RbGa3Ge3Te2 (Amm2)
functional: r2SCAN meta-GGA
formation energy: -0.29 eV per atom

PuCl4 (I41/amd)
functional: r2SCAN+rVV10
density: 5.02 g/cm³
energy above competing phases: 36 meV/atom
cohesive energy: 3.91 eV/atom

cubic Sc₂BeZn (Fm3̄m)
functional: linear response in r2SCAN
electron-phonon coupling λ: 0.38

cubic HfRe₂Si (Fm3̄m)
functional: r2SCAN meta-GGA
net magnetic moment: 0.00 μB per atom

tetragonal KAgMg₂F₆ (P4/mmm)
functional: r2SCAN with independent particles and HSE06's gap, at 589 nm
birefringence at 589 nm, if that lies below the direct gap: 0.002
refractive index at 589 nm, if that lies below the direct gap: 1.49

rhombohedral CsTl₇ (R3̄m)
functional: r2SCAN meta-GGA
volume: 35.4 Å³ per atom

LiGeTaO5 (Cc)
functional: r2SCAN meta-GGA
calculated band gap: 4.44 eV

K3Nb3O6(BO3)2 (P31m)
functional: r2SCAN with independent particles and HSE06's gap, at 589 nm
birefringence at 589 nm, if that lies below the direct gap: 0.001
refractive index at 589 nm, if that lies below the direct gap: 2.03

hexagonal Zr₅Sn₃ (P6₃/mcm)
functional: r2SCAN+rVV10
net magnetic moment: 0.00 μB per atom

trigonal YMgPS (P3m1)
functional: r2SCAN meta-GGA
volume: 23.4 Å³ per atom

hexagonal MoAs (P6̄m2)
functional: r2SCAN+rVV10
density: 8.86 g/cm³
energy above competing phases: 28 meV/atom
cohesive energy: 4.83 eV/atom
states at Fermi level: 0.41 per eV per atom

cubic Ba₂Sr₂Ti₃GeO₁₂ (Pn3̄m)
functional: r2SCAN meta-GGA
hydrostatic piezoelectric coefficient: 37.6 pC/N
least principal strain coefficient in a field along the polar axis: 9.5 pC/N
largest piezoelectric shear coefficient: 125.3 pC/N
largest coupling of a shear thickness vibration: 33.9 %